r2SCAN+rVV10 gives F/NH-terminated β-Si3N4(0001) (6.0 F/nm², 6.0 NH/nm²) after adsorption of 1.3 HF/nm² (1.50 nm² surface cell) (remark: a rebuilt layer, which a real surface needn't reach; from a provisional projection) a ⟨ICOHP⟩ of H–N bonds, added H bound to 1 N of -8.94 eV and an average covalent bond order ICOBI between H and N for newly added H bonded to 1 N of 0.85.